Calculated properties

Compound  Space group  Case  Functional  Remark  DSS [MHz]  Magnitude of the spin-spin contribution to the fine-structure parameter E [MHz]
ZrSiO4  I41/amd  vacancy of Si, charge 0, spin 1, about C1 symmetry  HSE06  such values missed their lab check; a lower, rearranged state exists; the state is in doubt; not corrected for spin contamination  55735  279
α-quartz GeO2  P3121  Al on Ge's site next to N on O's site, charge 0, spin 1, about C1 symmetry  DD-PBE0 on HSE06 geometries  such values missed their lab check; not corrected for spin contamination; values under 150 MHz may be the supercell's  52955  118
4H-SiC  No. 186  P substituting for Si adjacent to Mg substituting for Si, 4H host, +1 charge state, spin-1 center on two quasi-cubic Si sites, symmetry close to C1  PBEsol on HSE06 geometries  such values missed their lab check; not corrected for spin contamination  992  265